{"formula": "CuGa3Ir4Y2", "sg": "#115", "xc": "DFT-r2SCAN", "Y 4d orbital occupancy per atom": 1.9, "Y 4d-band center vs. EF (occupied states) [eV]": -2.85, "Ir 5d orbital occupancy per atom": 8.1, "Ir 5d-band center vs. EF (occupied states) [eV]": -2.58, "Cu 3d orbital occupancy per atom": 9.7, "Cu 3d-band center vs. EF (occupied states) [eV]": -2.93}
{"formula": "Be2H5K", "sg": "#5", "xc": "DFT-r2SCAN", "average Bader volume per K atom [Å^3]": 20.9, "average Bader volume per Be atom [Å^3]": 2.1, "average Bader volume per H atom [Å^3]": 12.5}
{"formula": "Mg6Sn6Sr", "sg": "#71", "xc": "DFT-r2SCAN", "formation energy from the elements [eV/atom]": -0.20}
{"formula": "Br4FrTl3", "sg": "#65", "xc": "r2SCAN+rVV10", "calculated band-gap energy [eV]": 2.84}